Calculated properties

BEEF-vdW gives the (0 1 0) surface of CuNi₃Sn₂Sb [Cm, No. 8] (t_film = 6.0 Å) a work function of 4.67 eV.
HSE gives the (1 1 0) surface of Ti₄WCo₃ [P4/mmm, No. 123] (t_film = 6.4 Å) a work function of 4.46 eV.
GGA-PBEsol predicts that the (110) surface of MgPd2Sb [Fm-3m] (4.6 Å film) has a work function of 4.17 eV.
GGA-PBEsol gives a film, in (001) orientation, of ZrGa₂Al₃ (ca. 12 Å thick, in the ordered crystal's own setting) a work function of 4.12 eV.
r²SCAN gives the (11-20) surface of Sn₃Ge₄C [P3m1, No. 156] (t_film = 4.0 Å) a work function of 4.52 eV.
HSE gives the (1 0 0) surface of AuCu₂SiS₄ [I-42m, No. 121] (t_film = 8.0 Å) a work function of 6.63 eV.
TM predicts that the (0 0 1) surface of Hf₄TiN₄ [I4/m, No. 87] (t_film = 6.8 Å) has a work function of 2.94 eV.
HSEsol predicts that the (1 0 1) surface of Ti₂Ge [P4/nmm, No. 129] (t_film = 9.7 Å) has a work function of 3.04 eV.
r²SCAN gives the (1 1 0) surface of HfZr₅In₄ [P4/mmm, No. 123] (t_film = 6.6 Å) a work function of 3.88 eV.
r2SCAN+rVV10 gives the (1 0 0) surface of Ti₂IrSi₂ [P4/mbm, No. 127] (t_film = 12.2 Å) a work function of 4.31 eV.
HSE predicts that the (0 0 1) surface of MgZr₃ [Pmmn, No. 59] (t_film = 11.0 Å) has a work function of 3.54 eV.
v2-sregTM predicts that a film, in (010) orientation, of Ba₃SnCl₂ (approximately 10 Å thick, indexed in the ordered unit cell, with Pb on the outermost Ba sites) has a work function of 4.19 eV.
DFT-LDA predicts that the (111) surface of Y3Al [Pm-3m] (5.4 Å film) has a work function of 3.62 eV.
PBEsol+D3(BJ) gives the (10-11) surface of Ba₄Zn₂In [R-3m, No. 166] (t_film = 9.8 Å) a work function of 2.21 eV.
HSE gives the (001) surface of Cu4MnSe4 [I-42m] (16.7 Å film) (remark: doubtful: this k-mesh is coarse for a metal) a work function of 4.74 eV.
HSE predicts that a film, in (110) orientation, of Ta₂NbRu₂Cu (t ≈ 8 Å, outermost Ru atoms replaced with Ni) has a work function of 4.02 eV.